Task: estimate the r²SCAN result for Ba4Sb2Te (301) (I-42d, No. 122).
Answer: surface energy σ 0.55 J/m2

Q: What does HSE give for SnRbBr3 (Pnma, No. 62)?
A: The calculated energy gap is 1.66 eV.

Task: estimate the r2SCAN+rVV10 result for GaNaS2 (C2, No. 5).
Answer: volume 21.2 Å^3/atom

Task: estimate the r²SCAN result for ZrIn7Lu27N35 (10-12) (P3, No. 143).
Answer: surface energy σ 1.76 J/m2

Q: What does r²SCAN give for VCoO4 (Cmcm, No. 63)?
A: The shear modulus of elasticity is 73 GPa and the modulus of elasticity in tension is 182 GPa.

Q: What does r²SCAN give for Hf5Pa3Sr2N10 (C2/m, No. 12)?
A: The heat of formation is -1.72 eV/atom.

Task: estimate the r2SCAN+rVV10, against HSE06's band edges result for H at an interstitial site in Y2Te2S (R-3m, No. 166).
Answer: donor ionisation energy (EC − ED) 0.64 eV, acceptor ionization energy ΔEA from the valence band edge 0.47 eV, depth of the defect's deepest level from the nearer band edge 0.47 eV and ΔE_form(H_i, q = +1) at the VBM 0.76 eV

Q: What does r2SCAN+rVV10 give for BeP2N4 (10-10) (R-3, No. 148)?
A: The surface energy σ is 2.75 J/m2.

Q: What does HSE give for TiMoCo2Si2 (Pmn21)?
A: The calculated energy gap is 0.00 eV.

Q: What does r²SCAN give for SrBaOI2 (C2/m, No. 12)?
A: The magnetization M is 0.00 μB/atom.

Q: What does r2SCAN+rVV10 give for RuPtTe4 (010) (P21/c, No. 14)?
A: The WF is 4.59 eV.

Task: estimate the r2SCAN+rVV10 result for MgAg2SiSe4 (I-42m, No. 121).
Answer: heat of formation -0.57 eV/atom

Q: What does r2SCAN+U give for RhFe3Cd2O8 (R-3m, No. 166)?
A: The volume is 11.9 Å^3/atom.

Q: What does r2SCAN+rVV10 give for Nd2As3Se2 (C2/m) (remark: 4f moments left out)?
A: The magnetization M is 0.00 μB/atom.

Task: estimate the r²SCAN result for Zr5Sr2N8 (C2/m, No. 12).
Answer: magnetization M 0.00 μB/atom

Task: estimate the r²SCAN result for NiCo2 (Pnma, No. 62).
Answer: heat of formation 0.00 eV/atom

Q: What does r²SCAN give for ZrInAgF8 (1-10) (P-1, No. 2)?
A: The surface energy σ is 0.43 J/m2.

Q: What does r²SCAN give for PdSr4Se3 (R-3m, No. 166)?
A: The D_calc is 4.70 g/cm^3, the E_hull (compound itself excluded from the hull) is 67 meV atom⁻¹ and the E_coh is 4.22 eV/atom.

Task: estimate the r²SCAN result for WNb2Ti4Sb (I4/mmm, No. 139).
Answer: bulk modulus K 143 GPa

Task: estimate the r²SCAN result for Al2Ge2O7 (11-2) (C2/c, No. 15).
Answer: surface energy σ 1.41 J/m2

Task: estimate the r²SCAN result for ScInI6 (P-31m).
Answer: heat of formation -1.00 eV/atom

Task: estimate the r²SCAN result for La2ON (110) (P4/mmm, No. 123).
Answer: surface energy σ 0.82 J/m2

Q: What does r²SCAN give for Mg3FePt12 (P4/mmm)?
A: The D_calc is 17.05 g/cm^3, the E_hull (compound itself excluded from the hull) is 1 meV atom⁻¹, the E_coh is 5.42 eV/atom and the Fermi-level density of states is 0.82 per eV per atom.

Q: What does r²SCAN give for Pt2Zr3N2 (R-3m, No. 166)?
A: The D_calc is 10.89 g/cm^3, the E_coh is 6.76 eV/atom and the Fermi-level density of states is 0.296 per eV per atom.

Q: What does r²SCAN give for Ta12C7 (P31m, No. 157)?
A: The D_calc is 14.81 g/cm^3, the E_hull (compound itself excluded from the hull) is 77 meV atom⁻¹, the E_coh is 8.46 eV/atom and the Fermi-level density of states is 0.42 per eV per atom.

Q: What does HSE give for TaBiLi2O6 (Pc, No. 7)?
A: The calculated energy gap is 2.63 eV.

Task: estimate the DD-r2SCANH with spin-orbit coupling result for SnCdP2 chalcopyrite.
Answer: calculated energy gap 1.27 eV
As measured, SnCdP2 (I-42d) has a band gap of 1.17 eV (chalcopyrite).

Task: estimate the r2SCAN+rVV10 result for MoCu2Te4 (I-42m, No. 121) (temperature: 300).
Answer: lattice contribution to the thermal conductivity at 300 K, maximized over direction (Boltzmann equation, r2SCAN functional) 4.85 W/(m·K), average lattice thermal conductivity κL at 300 K without isotope scattering (Boltzmann transport equation, r2SCAN) 3.74 W/(m·K), τ_4ph⁻¹/τ_tot⁻¹ for heat-carrying modes (r2SCAN-BTE, T = 300 K) 8.8 %, r2SCAN BTE mean free path Λ50 at 50% thermal conductivity accumulation at 300 K 54.2 nm, lattice thermal conductivity along the a axis at 300 K from the Boltzmann transport equation with r2SCAN 4.85 W/(m·K) and r2SCAN lattice thermal conductivity κL in the b direction at 300 K from the phonon Boltzmann equation 4.85 W/(m·K)

Task: estimate the r²SCAN result for Zn4PS2Br (101) (I-4, No. 82).
Answer: surface energy σ 0.59 J/m2

Task: estimate the HSE result for Cs2Cd2O3 (P21/c).
Answer: calculated Eg (direct) 2.12 eV

Q: What does r2SCAN+rVV10 give for Cs4TeO5 (110) (I4, No. 79)?
A: The E_vac − E_VBM is 2.74 eV.

Q: What does r²SCAN give for Th2La3NaRb6O12 (Pnnm, No. 58)?
A: The volume is 19.4 Å^3/atom.